crystal	space group	case	theory	mean distance from Cd to its 4 nearest neighbours [Å]
intermetallic Ca4Pt4ZnCd	Pmmm	1/1 SL	DFT-r2SCAN	2.689
CdNiSn2N4 (cadmium nickel tin nitride)	P2221	2/2 SL	DFT-r2SCAN	2.244